Calculated properties

| Formula | Symmetry | Case | measured | Functional | Result |
|---|---|---|---|---|---|
| Rb$_7$CuF$_9$ | C2/m, no. 12 | - | - | r2SCAN | calculated smallest direct band-gap energy E$_g$,dir 2.38 eV |
| MgMn$_6$Ga$_2$Ge$_4$ | P6/mmm, no. 191 | - | - | r2SCAN | magnetic moment 0.00 μ_B/atom |
| LiCaIr | Pnma, no. 62 | - | - | r2SCAN | volume per atom 18.9 Å³/atom |
| Mg2Cu | P6222 | - | - | r2SCAN | magnetic moment 0.00 μ_B/atom |
| RbAlSe$_2$ | I$\bar{4}$m2, no. 119 | - | - | r²SCAN+rVV10 | magnetic moment 0.00 μ_B/atom |
| AlSi2P5 | P21 | - | - | r2SCAN | calculated density 2.92 g/cm³; formation energy with respect to competing phases 38 meV per atom; cohesive energy per atom 4.00 eV per atom |
| CsHgAs | P6$_3$/mmc, no. 194 | - | - | HSE06 | calculated bandgap 0.00 eV |
| NiICl | I4/m, no. 87 | - | - | r²SCAN+rVV10 | calculated bandgap 1.24 eV |
| (PCl$_3$)(BrCl) | P1, no. 1 | - | - | HSE06+D3 | calculated bandgap 3.73 eV |
| SrBiCrTcO$_6$ | R3, no. 146 | - | - | r²SCAN+U | volume per atom 12.2 Å³/atom |
| SrCuSi$_2$O$_6$ | P4/m, no. 83 | - | - | r2SCAN | formation energy from the elements -2.63 eV per atom |
| Sc$_4$Hf$_3$Os$_5$ | P4/mmm, no. 123 | - | - | r2SCAN | lowest intraband plasma frequency over all polarization directions 1.65 eV; ħω_p (largest principal component) 2.33 eV; √⟨v_F²⟩ 4.88 10⁵ m/s; resistivity scaling figure of merit ρ$_0$ × λ 58.7 10⁻¹⁶ Ω m²; ρ × λ (best axis) 49.5 10⁻¹⁶ Ω m²; ρλ figure of merit along the least favorable axis 93.5 10⁻¹⁶ Ω m² |
| EuMoO4Cl | P-1 | - | - | the free ion's multiplets | theoretical free-ion effective moment per f ion at 300 K 3.1 μB |
| LuThPt2 | Pmmn | - | - | LDA | magnetic moment 0.00 μ_B/atom |
| LiTlO$_2$ | I4$_1$/amd, no. 141 | compare: structure | - | LDA | V$_0$ (LDA) 11.45 Å³/atom; LDA-calculated formation enthalpy ΔH$_f$ at 0 K -1.366 eV per atom |
| wurtzite MnO | P6$_3$mc, no. 186 | transition: Néel | MnO (fcc, Fm-3m): Curie-Weiss temperature = -610 K | r²SCAN+U linear response | Curie-Weiss temperature from linear response -840 K |